DFT results

gas-phase dissociative attachment (e + AsH(OH) → OH + AsH⁻) / CCSD(T)//ωB97X-D3(BJ) (remark: not checked against measurements) / thermochemical threshold energy at 0 K 2.21 eV
Ru (0001), bare, reaction [C2H5O]* + MoO2Cl2 → Cl* + [C2H5O]MoO2Cl* at a full inhibitor layer of ethanol (bound by EtOH → C2H5O* + ½ H2; 5.7 per nm²), less one molecule per cell,, 1.57 nm² supercell, gas pressure 10 Pa / transition-state theory on optB88-vdW//r2SCAN+rVV10 (remark: not checked against measurements; the adsorbed precursor is ionized, so this holds only at about one per cell; with estimated vibrations) / log10 of the forward rate per site in s⁻¹, ignoring the reverse reaction (400 °C) 4.2